Calculations on Ni₇O₈ (Fm-3m) with r2SCAN yield a density of 6.36 g/cm³, an energy above competing phases of -10 meV/atom and a cohesive energy of 4.84 eV/atom.
With r2SCAN, we obtain for PbTiWO₆ (P2₁/c) a density of 7.93 g/cm³, an energy above competing phases of 39 meV/atom and a cohesive energy of 6.07 eV/atom.
With r2SCAN, we obtain for Zn₃InP₃ (P4₂/nmc) a density of 4.67 g/cm³, an energy above competing phases of 13 meV/atom and a cohesive energy of 2.72 eV/atom.
With r2SCAN, we obtain for Sr₈Zr₂Ta₁₉Fe₁₄Co₂Ir₅Ge₅Sb₁₆S₈ (Imm2) a density of 9.45 g/cm³, an energy above competing phases of 48 meV/atom and a cohesive energy of 5.45 eV/atom.
With r2SCAN, we obtain for KSrI3 (R3c) a density of 3.48 g/cm³, an energy above competing phases of 18 meV/atom and a cohesive energy of 3.13 eV/atom.
Calculations on LuAl₃S₆ (R3) with r2SCAN yield a density of 3.96 g/cm³, an energy above competing phases of 91 meV/atom and a cohesive energy of 4.71 eV/atom.
Calculations on V₂Be₃Si (P6₃/mmc) with r2SCAN yield a density of 4.30 g/cm³, an energy above competing phases of -113 meV/atom, a cohesive energy of 4.70 eV/atom and a states at Fermi level of 0.23 per eV per atom.
Calculations on Ga₃Rh₅O₁₂ (C2/c) with r2SCAN yield a density of 6.92 g/cm³, an energy above competing phases of 103 meV/atom and a cohesive energy of 4.74 eV/atom.
With r2SCAN, we obtain for FeRu₃Si₄ (R3) a density of 7.81 g/cm³, an energy above competing phases of 32 meV/atom and a cohesive energy of 5.82 eV/atom.
Calculations on BeAl₂S₄ (Fd-3m) with r2SCAN+rVV10 yield a density of 2.78 g/cm³, an energy above competing phases of 2 meV/atom and a cohesive energy of 4.63 eV/atom.
Calculations on Bi₂TeS₂ (Pnma) with r2SCAN yield a density of 6.35 g/cm³, an energy above competing phases of 42 meV/atom and a cohesive energy of 2.89 eV/atom.
Calculations on Sr2CeO4 (Pbca) with r2SCAN yield a density of 5.23 g/cm³, an energy above competing phases of 57 meV/atom and a cohesive energy of 5.98 eV/atom.
Calculations on Li₆Y₂Mg₁₁ (R-3m) with r2SCAN yield a density of 1.88 g/cm³, an energy above competing phases of 67 meV/atom, a cohesive energy of 1.93 eV/atom and a states at Fermi level of 0.62 per eV per atom.
Calculations on RuAs₄ (P-1) with r2SCAN+rVV10 yield a density of 7.06 g/cm³, an energy above competing phases of 30 meV/atom and a cohesive energy of 4.04 eV/atom.
With r2SCAN+rVV10, we obtain for chalcopyrite BeCN₂ a density of 3.35 g/cm³, an energy above competing phases of 112 meV/atom and a cohesive energy of 5.83 eV/atom.
Calculations on Li₃MgGeP₃ (Cc) with r2SCAN yield a density of 2.38 g/cm³, an energy above competing phases of 44 meV/atom and a cohesive energy of 3.17 eV/atom.
With r2SCAN, we obtain for Ni2FeO4 (Imma) a density of 5.63 g/cm³, an energy above competing phases of 81 meV/atom, a cohesive energy of 4.90 eV/atom and a states at Fermi level of 0.11 per eV per atom.
Calculations on NiBe₅ (F-43m) with r2SCAN yield a density of 3.57 g/cm³, an energy above competing phases of -8 meV/atom, a cohesive energy of 4.19 eV/atom and a states at Fermi level of 0.17 per eV per atom.
With r2SCAN, we obtain for LiY₃O₃N (Pm-3m) a density of 5.28 g/cm³, a cohesive energy of 6.25 eV/atom and a states at Fermi level of 0.147 per eV per atom.
With r2SCAN, we obtain for VMnFe6 (P4/mmm) a density of 7.54 g/cm³, an energy above competing phases of 70 meV/atom, a cohesive energy of 4.49 eV/atom and a states at Fermi level of 0.68 per eV per atom.
With r2SCAN, we obtain for Cs4SnO4 (P21/c) a density of 5.04 g/cm³, an energy above competing phases of -82 meV/atom and a cohesive energy of 3.55 eV/atom.
With r2SCAN, we obtain for SrGa₂Si₄ (Cmc2₁) (spin-unpolarized) a density of 3.89 g/cm³, a cohesive energy of 3.97 eV/atom and a states at Fermi level of 0.03 per eV per atom.
With r2SCAN+rVV10, we obtain for NaAsSe2 (Cc) a density of 4.13 g/cm³, an energy above competing phases of -34 meV/atom and a cohesive energy of 3.04 eV/atom.
With r2SCAN+rVV10, we obtain for MgGaSiAs3 (P2221) a density of 4.18 g/cm³, an energy above competing phases of 20 meV/atom and a cohesive energy of 3.54 eV/atom.
Calculations on YSiI (P-3m1) with r2SCAN yield a density of 4.73 g/cm³, an energy above competing phases of -1 meV/atom, a cohesive energy of 4.50 eV/atom and a states at Fermi level of 0.25 per eV per atom.
With r2SCAN, we obtain for LiCoB₄ (Cmmm) a density of 3.74 g/cm³, an energy above competing phases of 132 meV/atom, a cohesive energy of 5.30 eV/atom and a states at Fermi level of 0.28 per eV per atom.
With r2SCAN, we obtain for Rb₂InAlSn₄ (P2₁) a density of 5.09 g/cm³, an energy above competing phases of 58 meV/atom and a cohesive energy of 2.76 eV/atom.
Calculations on BaSe₂ (barium diselenide) (C2/c) with r2SCAN+rVV10 yield a density of 4.96 g/cm³, an energy above competing phases of 11 meV/atom and a cohesive energy of 4.18 eV/atom. When BaSe2 (C2/c) is measured, the density is 4.94 g/cm³ (ThC2 type, X-ray diffraction).
Calculations on HgB₂S₂ (P-3m1) with r2SCAN yield a density of 5.65 g/cm³, an energy above competing phases of 41 meV/atom, a cohesive energy of 4.07 eV/atom and a states at Fermi level of 0.02 per eV per atom.